According to DFT-PBEsol, ZrAl3-type Pd$_{3}$In (uniaxial strain ∥ [001]: +1.5%) has a volume of 15.7 Å³/atom.
According to DFT-HSE06, magnesium metasilicate post-perovskite (-1% biaxial strain parallel to (001)) has a longest distance from Si to its first shell of neighbours of 1.791 Å and a strain normal to the (001) plane of 0.396 %.
According to optB88-vdW, Ir$_{2}$AgCu$_{3}$Al$_{2}$ (R3m) (+1% biaxial strain parallel to (0001)) has a density of states within about 0.2 eV of the Fermi level of 0.428 states/eV per atom.
At the DFT (LDA) level, GeSnTe$_{2}$ (P4/mmm) (under +4.5% shear between [001] and [110]) shows an energy relative to the unstrained cell of 4.029 meV/atom and a shear stress of 1.008 GPa.